crystal	symmetry	case	functional	remark	electronic DOS in a window of about ±0.2 eV centered on the Fermi energy [states/eV per atom]
RhIrO₄ (100) surface	Cmmm	t_film = 9.6 Å	r²SCAN	-	0.716
Cu3Al	P21/m	(010) surface, 5.4 Å film	PBEsol	doubtful	0.322